Simulation summary

crystal  method  remark  binding energy of the free neutral atom to the sheet (positive if bound) [eV]
H interstitial within a freestanding 1T-HfSe₂ monolayer  HSE06 hybrid DFT  depends on the cell's size; the same atoms are lower as another defect; not checked against measurements  0.56